Calculated properties

short-circuited thin-film capacitor of (001)-oriented P4mm BaTiO3 contacted by the RuO2 planes of two SrRuO3(001) electrodes, 25 cation planes thick, ending in BaO, cubic perovskite SrRuO3 strained to fit the film, abrupt single-domain model, planes counted from the interface that the polarization points away from; r2SCAN+rVV10 (remark: not checked against measurements); cation ⟨q_Bader⟩ in cation layer 19: 1.56 e; cation ⟨q_Bader⟩ in cation layer 20: 2.30 e; cation ⟨q_Bader⟩ in cation layer 21: 1.56 e; cation ⟨q_Bader⟩ in cation layer 22: 2.30 e; cation ⟨q_Bader⟩ in cation layer 23: 1.56 e; cation ⟨q_Bader⟩ in cation layer 24: 2.28 e